## HgInO2 (R-3m, #166)
r²SCAN results
contrast of the reflectance between polarisations at 633 nm: 16 points
redness a* less yellowness b*: 9.0

## BaAg6Al4Ge2O12 (C2/m)
r²SCAN results
contrast of the reflectance between polarisations at 633 nm: 58 points
mean ε2 of the transitions between bands from 800 to 2500 nm: 0.0
mean absorption of a small sphere in water from 700 to 1350 nm: 38.2 μm² per μm³
mean absorption of a small sphere in water from 400 to 700 nm: 4.2 μm² per μm³

## NaSc2HfO2N2 (R-3m, #166)
r2SCAN+rVV10 results
contrast of the reflectance between polarisations at 633 nm: 28 points

## Cu21OTe16 (Pm), wavelength: 633, thickness: 10
r²SCAN results
contrast of the reflectance between polarisations at 633 nm: 8 points

## Li2Cu5S5 (C2, #5)
r²SCAN results
contrast of the reflectance between polarisations at 633 nm: 5 points
mean ε2 of the transitions between bands from 800 to 2500 nm: 4.8
mean absorption of a small sphere in water from 700 to 1350 nm: 43.9 μm² per μm³
mean absorption of a small sphere in water from 400 to 700 nm: 10.5 μm² per μm³

## LiMgAu2Sn2 (P-4m2), wavelength: 633, thickness: 10
GGA-PBEsol results
contrast of the reflectance between polarisations at 633 nm: 2 points

## C17H50Br (P1)
r²SCAN results
contrast of the reflectance between polarisations at 633 nm: 59 points

## Sc2Ti5Ge2N10 (P2/m)
r2SCAN+rVV10 results
contrast of the reflectance between polarisations at 633 nm: 12 points
mean ε2 of the transitions between bands from 800 to 2500 nm: 19.4
mean absorption of a small sphere in water from 700 to 1350 nm: 23.6 μm² per μm³
mean absorption of a small sphere in water from 400 to 700 nm: 14.3 μm² per μm³

## Bi2Hg4TaO3F7 (Pc), wavelength: 633, thickness: 10
r2SCAN+rVV10 results
contrast of the reflectance between polarisations at 633 nm: 72 points

## Sr3YO4 (P2/c)
r2SCAN+rVV10 results
contrast of the reflectance between polarisations at 633 nm: 4 points
mean ε2 of the transitions between bands from 800 to 2500 nm: 1.0
mean absorption of a small sphere in water from 700 to 1350 nm: 55.4 μm² per μm³
mean absorption of a small sphere in water from 400 to 700 nm: 4.4 μm² per μm³

## Hg2TeF5 (Cm, #8), wavelength: 633, thickness: 10
r²SCAN results
contrast of the reflectance between polarisations at 633 nm: 77 points

## KBa2Ag3Te6 (Immm)
r2SCAN+rVV10 results
contrast of the reflectance between polarisations at 633 nm: 5 points
redness a* less yellowness b*: 23

## LiSc2HfO2N2 (R-3m)
r2SCAN+rVV10 results
contrast of the reflectance between polarisations at 633 nm: 27 points

## Li5MgPd3GeSb2 (Imm2, #44)
r2SCAN+rVV10 results
contrast of the reflectance between polarisations at 633 nm: 13 points
redness a* less yellowness b*: 61

## Na6Zn5Mo11N22 (P3m1, #156)
r2SCAN+rVV10 results
contrast of the reflectance between polarisations at 633 nm: 12 points

## Zn15Al4O20 (I-4, #82)
r²SCAN results
contrast of the reflectance between polarisations at 633 nm: 0 points
mean ε2 of the transitions between bands from 800 to 2500 nm: 1.7
mean absorption of a small sphere in water from 700 to 1350 nm: 31.1 μm² per μm³
mean absorption of a small sphere in water from 400 to 700 nm: 1.0 μm² per μm³

## In3Ta2O6 (C2/m)
r2SCAN+rVV10 results
contrast of the reflectance between polarisations at 633 nm: 62 points

## Li7MgCu4Ge3Si (P-42m, #111)
r2SCAN+rVV10 results
contrast of the reflectance between polarisations at 633 nm: 2 points
redness a* less yellowness b*: 74

## Ca2YC6 (C2/m, #12)
r²SCAN results
contrast of the reflectance between polarisations at 633 nm: 32 points
mean ε2 of the transitions between bands from 800 to 2500 nm: 6.6
mean absorption of a small sphere in water from 700 to 1350 nm: 30.1 μm² per μm³
mean absorption of a small sphere in water from 400 to 700 nm: 12.1 μm² per μm³

## Ta2O3F3 (R-3m, #166), wavelength: 633, thickness: 10
r²SCAN results
contrast of the reflectance between polarisations at 633 nm: 68 points

## SrY5P2S4 (P-3m1)
r²SCAN results
contrast of the reflectance between polarisations at 633 nm: 14 points
mean ε2 of the transitions between bands from 800 to 2500 nm: 9.7
mean absorption of a small sphere in water from 700 to 1350 nm: 33.8 μm² per μm³
mean absorption of a small sphere in water from 400 to 700 nm: 11.3 μm² per μm³

## BaLaO2 (I41/amd, #141)
r²SCAN results
contrast of the reflectance between polarisations at 633 nm: 13 points
redness a* less yellowness b*: 9.0

## Tl3Ta2O6 (P63/mcm, #193)
r2SCAN+rVV10 results
contrast of the reflectance between polarisations at 633 nm: 39 points

## BSb3N (P321), wavelength: 633, thickness: 10
GGA-PBEsol results
contrast of the reflectance between polarisations at 633 nm: 5 points
mean absorption of a small sphere in water from 400 to 700 nm: 12.2 μm² per μm³
mean absorption of a small sphere in water from 700 to 1350 nm: 1.4 μm² per μm³
mean ε2 of the transitions between bands from 800 to 2500 nm: 108.3

## Sc3Se4 (Cmmm, #65)
r²SCAN results
contrast of the reflectance between polarisations at 633 nm: 9 points
mean ε2 of the transitions between bands from 800 to 2500 nm: 0.6
mean absorption of a small sphere in water from 700 to 1350 nm: 12.7 μm² per μm³
mean absorption of a small sphere in water from 400 to 700 nm: 6.4 μm² per μm³

## Zr4S5 (C2/m, #12)
r²SCAN results
contrast of the reflectance between polarisations at 633 nm: 4 points
mean ε2 of the transitions between bands from 800 to 2500 nm: 23.9
mean absorption of a small sphere in water from 700 to 1350 nm: 3.4 μm² per μm³
mean absorption of a small sphere in water from 400 to 700 nm: 31.2 μm² per μm³

## SFMO (Sr2FeMoO6) (I4/m, #87)
r²SCAN results
contrast of the reflectance between polarisations at 633 nm: 1 points
mean ε2 of the transitions between bands from 800 to 2500 nm: 0.3
mean absorption of a small sphere in water from 700 to 1350 nm: 17.7 μm² per μm³
mean absorption of a small sphere in water from 400 to 700 nm: 2.0 μm² per μm³

## NiAlSi (F-43m, #216)
r²SCAN results
contrast of the reflectance between polarisations at 633 nm: 0 points
mean ε2 of the transitions between bands from 800 to 2500 nm: 6.8
mean absorption of a small sphere in water from 700 to 1350 nm: 4.7 μm² per μm³
mean absorption of a small sphere in water from 400 to 700 nm: 20.0 μm² per μm³

## Er3AsSeS (Imm2, #44)
r2SCAN+rVV10 results
contrast of the reflectance between polarisations at 633 nm: 4 points
redness a* less yellowness b*: 44

## zirconium ditelluride (ZrTe2) (R-3m, #166)
r2SCAN+D4 results
contrast of the reflectance between polarisations at 633 nm: 29 points

## AgWO3 (Pm-3m, #221)
r²SCAN results
contrast of the reflectance between polarisations at 633 nm: 0 points
mean ε2 of the transitions between bands from 800 to 2500 nm: 4.5
mean absorption of a small sphere in water from 700 to 1350 nm: 15.3 μm² per μm³
mean absorption of a small sphere in water from 400 to 700 nm: 33.1 μm² per μm³

## Na2PtAl3O6 (R-3m, #166)
r²SCAN results
contrast of the reflectance between polarisations at 633 nm: 2 points
mean ε2 of the transitions between bands from 800 to 2500 nm: 2.7
mean absorption of a small sphere in water from 700 to 1350 nm: 21.1 μm² per μm³
mean absorption of a small sphere in water from 400 to 700 nm: 12.8 μm² per μm³